{"compound": "YAu₆Al(010)", "space_group": "No. 12", "system": "4.3 Å film", "method": "r2SCAN", "remark": "doubtful", "electronic density of states near the Fermi level (within about 0.2 eV) [states/eV per atom]": 0.278}
{"compound": "InSnTe", "space_group": "No. 166", "system": "atomically thin sheet, 2 layers", "method": "LDA", "electron affinity χ [eV]": 4.8}